Computed values

intermetallic Zr2TiNi in P4/mmm, No. 123 was studied in GGA-PBEsol, where its calculated band gap equals 0.00 eV.
ordered AlP0.2Sb0.8 in I-4, No. 82 (+1.2% biaxial strain in the (001) plane) was studied in GGA-PBEsol (remark: without LO-TO splitting), where its highest zone-center phonon frequency equals 384 cm⁻¹.
Within PET-OMAD-S (machine-learned potential), intermetallic Ba3Al2 in P-3m1, No. 164 is found to have a volume of 40.0 Å³ per atom.
intermetallic La3In2Ga in P-3m1, No. 164 was studied in MACE-MPA-0 (machine-learned potential), where its lowest optical phonon at the zone centre (negative if imaginary) equals 52.54 cm⁻¹.
Within BLYP, magnesium scandium hafnium oxide (MgSc2HfO6) in R3, No. 146 (remark: doubtful) is found to have a hole mass (harmonic mean over directions) of 2.727 m_e.
strontium palladium hydride (SrPdH4) in Immm, No. 71 was studied in GGA-PBEsol, where its static dielectric constant equals 12.5.
sodium lanthanum bismuth sulfide (Na2LaBiS4) in P2/m, No. 10 was studied in GGA-PBEsol (remark: doubtful), where its mean electron effective mass equals 0.39 electron masses.
Within GGA-PBEsol, BaCu2Se2SiTe2 in C2, No. 5 is found to have a mean electron effective mass of 0.47 electron masses.